First-principles data

| Crystal | Space group | Case | Theory | Remark | Result | measured |
|---|---|---|---|---|---|---|
| Sr2HfPbO6 | Fm-3m | - | revPBE | without LO-TO splitting | highest Γ-point phonon frequency 759 cm⁻¹ | - |
| orthorhombic PdNiGeSi | Pmn2$_{1}$, orthorhombic | +1% equibiaxial strain in (100) | revPBE | - | atomic volume 15 A^3/atom | - |
| rock-salt InP | Fm-3m | - | DFT (PBE) | - | density ρ 5.710 g cm⁻³; average nearest-neighbor distance 2.768 Å; unit-cell edge length a 5.535 Å; minimum In–neighbor distance d$_{min}$ 2.768 Å | InP (cubic, F-43m): density = 4.79 g/cm³ |
| orthorhombic Bi$_{2}$Se$_{3}$ | Immm, orthorhombic | - | GFN1-xTB (tight binding) | - | structural energy difference relative to the R-3m form 243.0 meV/atom | - |